r2SCAN+rVV10//rev-vdW-DF2 gives the reaction CH3CHCH2* → CH3CHCH* + H* on Sc/Si-terminated ScSi(010) (axes c < a < b) (remark: the same calculation in rev-vdW-DF2 missed its lab check) an activation barrier from the adsorbed reactant of 0.92 eV and an energy of the transition state relative to the gas-phase reactant of 0.02 eV.

r2SCAN-D4/SMD//B3LYP-D4 predicts that the aqueous cleavage of the Si-O bond of Si(OH)3-OSi(OH)3 (a cluster model of SiO2) by H3PO4 with H3O⁺ (3 further explicit waters, etchant at 1 mol/L, its parts already together, associative path) (remark: this method missed its lab check; the change with temperature is unreliable) has a log10 of the Eyring rate per bond in s⁻¹ (80 °C, 1 mol/L of preassociated etchant) of 1.9 and a log10 of the Eyring rate per bond in s⁻¹ (160 °C, 1 mol/L of preassociated etchant) of 1.6.

optB88-vdW on rev-vdW-DF2 geometries predicts that an ordered monolayer of the phosphonic acid C11H23O3P (R-PO(OH)2 → RPO3H* + ½ H2, R = undec-10-enyl) on bare Au(111) (3.92 molecules per nm², 2 per cell) (remark: this kind of calculation missed its lab check; such changes were mostly too negative; noisy by about 0.05 eV; without the herringbone reconstruction) has a change in work function on coating of -0.59 eV.

HISS gives an N vacancy near the interface of Si3N4 on the polar faces of GaN (1.5 Å into the amorphous Si3N4 from interface 1, the Ga face, (0001), of GaN against Si3N4) (remark: one site in one model; a metastable level in HSE06; the defect moves or rebonds away from this site; the same calculation in HSE06 missed its lab check) a transition level above valence band of GaN (+1/0) of 3.07 eV and a transition level above valence band of GaN (0/-1) of 2.37 eV.

LAK on r2SCAN geometries predicts that a Ga atom (bonded to 5 O; to 4 O without the defect; 3.78 Å from the defect) at an O vacancy (charge 0; the missing O was bonded to 3 In and 1 Ga; nearest metals In at 1.5 Å, In at 2.4 Å, Ga at 2.5 Å, In at 2.6 Å and In at 2.8 Å) in amorphous indium-gallium oxide (3:1 In:Ga) (remark: such values missed their lab check; a learned potential made the glass; it may ionize in a larger cell; includes a lasting rearrangement of the glass) has a quadrupole coupling C_Q of ⁷¹Ga of 21.4 MHz.

DD-RSH-CAM predicts that an argon interstitial (Ar_i) in YAG (Y3Al5O12) in Ia-3d (remark: the guest may have taken a host atom's site; this charge state isn't settled) has a distance from the Ar atom to its nearest neighbour, Al (charge +3) of 2.54 Å and a distance from the Ar atom to its nearest neighbour, Al (charge +2) of 2.52 Å.

B2GP-PLYP-D3(BJ)//ωB97X-D3(BJ) predicts that the gas-phase dissociative ionization e⁻ + In(NMe2)2 → In(NMe2) + NMe2⁺ (rearranged) + 2 e⁻ (remark: not checked against measurements) has a thermochemical threshold energy at 0 K of 6.31 eV.

rev-vdW-DF2 predicts that solid Fe(C11H19Si)2 (C11H19Si has SMILES CC(C)(C)[Si](C)(C)[c-]1cccc1) (molecular crystal, space group Pbcn, 4 formula units per primitive cell) (remark: this method missed its lab check on differences between like compounds; this functional's sublimation energies depend on the pseudopotentials) has a static sublimation energy (no vibrations) of 140.4 kJ/mol, a sublimation enthalpy at 298 K (estimated as the static energy minus 2RT) of 135.4 kJ/mol, an energy to separate the crystal into unrelaxed molecules of 142.5 kJ/mol and an energy change of a free molecule on relaxing from its shape in the crystal of -2.1 kJ/mol.

rev-vdW-DF2 predicts that Zr(CH3O)(MeCp)2(CH2) adsorbed on Si-terminated ZrSi2(021) (axes c < a < b) has a net Bader charge on the adsorbate of -0.68 e, a work function change on adsorption (one adsorbate per 1.53 nm²) of -1.06 eV and a highest harmonic wavenumber of the adsorbate of 3145 cm-1.

ωB97M-V/SMD//B3LYP-D4 gives aqueous-phase Ge–O bond scission in the cluster model Ge(GeH3)3–OGeH3 of native GeOx, etchant H3PO4 (3 additional explicit water molecules, 1 M etchant, associative mechanism) (remark: this method missed its lab check) an electronic energy of the reactant complex relative to the separated reactants of -61.2 kJ/mol, an electronic energy of the first transition state relative to the separated reactants (Ge-O forms) of -16.0 kJ/mol, an electronic energy of the intermediate relative to the separated reactants (adduct) of -44.0 kJ/mol and an electronic energy of the product complex relative to the separated reactants of -68.3 kJ/mol.

r2SCAN predicts that beta-Ga2O3 (C2/m) containing 1.6×10²¹ rhenium atoms per cubic centimeter in place of 4.17% of its gallium atoms (periodically repeated neutral dopants, site with 6 O neighbors and point symmetry m, r2SCAN lattice constants of the pristine host, no SOC) (remark: not checked against measurements; dopant states pin the Fermi level, so the carrier count is an estimate) has a mean energy of the lowest minority-spin Re d level in the conduction band (above the valence band edge) of 3.66 eV, a bottom of the lowest minority-spin Re d level in the conduction band (above the valence band edge) of 3.59 eV, a top of the lowest minority-spin Re d level in the conduction band (above the valence band edge) of 3.70 eV, a filling of the lowest minority-spin Re d level in the conduction band of 80 % and a share on Re of the lowest minority-spin Re d level in the conduction band of 81 %.

PBEsol + Kubo-Greenwood gives chemical (antisite) disorder in MoSi2 in I4/mmm (LRO parameter S = 0.50 (S = 1 ordered, S = 0 random), ferromagnetic starting moments, static lattice, direction-averaged, two-current model with spin channels in parallel) (remark: not checked against measurements; the true value may be far higher, owing to localization; the host has few or slow carriers, so it may be off severalfold; run without spin, though such a defect may be magnetic; the lattice partly rebuilt itself on relaxing; a cell changed shape, which a film might not allow; relaxed without spin) a residual resistivity of 283 μΩ cm.

transition-state theory on r2SCAN+rVV10 predicts that one NH3 molecule in borosilicate glass (Si30B8O72 model, Si:B = 15:4) (at one cell's bottleneck, in a ring of 7 Si, 1 B and 8 O atoms, centred 1.77 Å from the nearest atom of the undisturbed glass, closest contact H to O 2.14 Å) (remark: not checked against measurements; the glass is a bond-switching model; may hold only below about 10^-2 Pa; a lower path may be missing; uncertain by an order of magnitude or more; a real film may be far more permeable) has a log10 of the permeability in mol/(m s Pa) (that cell's, dilute gas, 25 °C) of -23.0.

r2SCAN + Kubo-Greenwood on PBEsol geometries predicts that randomly distributed Ti_Si substitutional defects in TiSi in Pnma (12.0 per 100 lattice sites, i.e. 24% of the Si sublattice, ferromagnetic initialization, static lattice, directionally averaged) (remark: may be somewhat high, as the method gives the perfect crystal a resistivity too; the host has few or slow carriers, so it may be off severalfold; some moments ended antiparallel, which may not be the lowest order; the lattice partly rebuilt itself on relaxing; a cell changed shape, which a film might not allow; this functional tends to overestimate metals' moments; relaxed without spin) has a residual resistivity of one spin channel alone (spin parallel to the starting moments) of 380 μΩ cm and a residual resistivity of one spin channel alone (spin antiparallel to the starting moments) of 390 μΩ cm.

ωB97M-V//ωB97X-D3(BJ) predicts that the gas-phase dissociation Rh(NMe2)2⁺ → Rh(NMe2) + NMe2⁺ (rearranged) (remark: not checked against measurements; unsure, as CCSD(T) disagrees; a ground state's spin is unsure; spin-contaminated) has a dissociation energy at 0 K of 1.49 eV.

RPBE on r2SCAN geometries predicts that the recoil ejection of CuH from the surface of initially bare Cu(111), then modified (added H: 6.1 per nm²) (kick along the outward normal to the group CuH as a whole with ligands that it shared with its neighbours, which has 9 Cu-Cu, 1 Cu-H and 2 H-Cu bonds to the surface and whose Cu lies 0.94 Å below the highest atom, 0.66 nm² cell at 0 K) (remark: the same calculation in r2SCAN missed its lab check on differences between elements' cohesive energies) has a frozen-atom removal energy (to take neutral CuH far away with every atom frozen) of 3.58 eV.